an isolated pair of neutral N and Au atoms, lowest electronic state found, relative to the separate atoms by scalar-relativistic ωB97M-V (remark: not checked against measurements) → interaction energy (1.1 Å apart) 30.77 eV, interaction energy (1.2 Å apart) 17.29 eV, interaction energy (1.3 Å apart) 9.056 eV, interaction energy (1.4 Å apart) 4.117 eV, interaction energy (1.5 Å apart) 1.241 eV, interaction energy (1.6 Å apart) -0.360 eV
(110)-cut slab of B1-MgO (Fm-3m) with 10 cationic layers and vacuum on both sides, 2×2 cell, with 2 × (O added as a peroxide) on each face per 50 Å² cell by one-shot HSE06 on r²SCAN+rVV10 orbitals and geometries (remark: not checked against measurements; the k-mesh can miss a band edge) → electron affinity (from the bulk band edge, mean of both faces) 0.20 eV
SiF3N(CH3)2* → N(CH3)2* + SiF3* reaction on silicon-terminated PtSi(011) (axes b < a < c) by r²SCAN+rVV10//rev-vdW-DF2 (remark: not checked against measurements) → reaction energy (each species adsorbed separately) -0.83 eV
H-terminated Si(100)-(2×1), one H per surface dimer atom, reaction Si-H* + Hf(NEtMe)4 → Si-Hf(NEtMe)3* + HNEtMe (Hf(NEtMe)4 = tetrakis(ethylmethylamido)hafnium), 1.18 nm² cell by rev-vdW-DF2//r²SCAN+rVV10 (remark: not checked against measurements) → reaction energy (from the separated reactants to the adsorbed products) -0.43 eV, reaction energy (from the separated reactants to the separated products) -0.23 eV, desorption energy of the gaseous product 0.20 eV
amorphous SiO2 with a surface OH density of 4.1 nm⁻², etch step (*O)2SiF2 + H2O(g) + H2O(g) → (*O)SiF2(OH) + *OH + H2O(g) (H2O breaking the Si-O back bond, with a second H2O as the proton's relay; once the site has reacted with 1 HF), at the Si that starts bonded to F at 1.57, F at 1.58, O at 1.60 and O at 1.61 Å, whose 1.61 Å bond breaks, 1.45 nm² cell by rev-vdW-DF2//r²SCAN+rVV10 (remark: r2SCAN+rVV10 missed its lab check on barriers; one patch of a glass that a learned potential made; one site of one small amorphous model; the surface is metastable, as it has a lower form) → activation barrier (from the adsorbed state) 0.88 eV, transition-state energy (relative to the separated reactants) -0.51 eV, overall barrier (largest rise from any state to a later one, desorption included) 0.88 eV
H-covered GaN(0001)-(2×2) surface with N adatoms, neutral Be atom on Ga's site, 1.05 nm² cell by r²SCAN+rVV10 (remark: the polar slab has an unscreened field) → mean length of the Be atom's bonds to the host (in the top atomic layer (a covered site)) 1.69 Å, mean length of the Be atom's bonds to the host (in the fifth atomic layer) 1.81 Å
additional lithium atom in the amorphous GeO2 matrix, charge +1, mean over cells' lowest sites by r2SCAN meta-GGA (remark: this method missed its lab check; a learned potential made the glass) → distance from Li to its nearest atom 1.98 Å
amorphous Si28B6P4O75 (BPSG, 3 B : 2 P : 14 Si), one triplet O2 molecule, at one cell's bottleneck, in a ring of 9 Si, 2 B and 11 O atoms, centred 2.05 Å from the nearest atom of the undisturbed glass, closest contact O to B 2.48 Å, at the transition state by r²SCAN+rVV10 (remark: the glass is a bond-switching model; the search can miss sites where the gas takes an electron or reacts) → Bader charge of the molecule -0.05 e, share of the free molecule's spin that stays on it 0.98, bond length in the molecule 1.226 Å, largest displacement of an atom of the glass 0.77 Å, strain energy of the glass 0.50 eV
adsorbed molybdenum cluster of 4 atoms on single-layer MoSe2, unreacted with the surface by HSE06+D3(BJ)//r²SCAN+rVV10 (remark: the same calculation in r2SCAN+rVV10 missed its lab check; rests on an intact structure that is metastable against reacting with the surface; the program warned about an electronic state) → energy of the heaped or upright form less the flat-lying form -0.17 eV
the gas-phase dissociative electron attachment e⁻ + Hf(SiH3)4 → Hf(SiH3)3⁻ + SiH3 by ωB97M-V//ωB97X-D3(BJ) (remark: not checked against measurements; a ground state's spin is unsure; spin-contaminated) → thermochemical threshold energy at 0 K 0.83 eV
bare TiN(100), reaction MoCl5 → MoCl4* + Cl* at a full inhibitor layer of acetylacetone (enol) (bound by Hacac → C5H7O2* + ½ H2; 3.4 per nm²), 1.78 nm² cell, gas at 10 Pa by transition-state theory on optB88-vdW//r²SCAN+rVV10 (remark: not checked against measurements; a product has no bond to the surface, and might desorb; each molecule is taken to wait as the bound ion; with estimated vibrations) → log10 of the reverse rate constant in s⁻¹ (400 °C) 5.1
orthorhombic (oIII, Pca2_1) Hf0.75Zr0.25O2 with 6.25% of its oxygen sites left vacant without charge compensation, stress-free, one quasi-random Hf24Zr8O60 cell, single domain, axis 1 the long one and 3 along the polarization as counted from fluorite by HSE06 hybrid DFT (remark: not checked against measurements) → elastic constant C44 93 GPa, elastic constant C55 87 GPa, elastic constant C66 128 GPa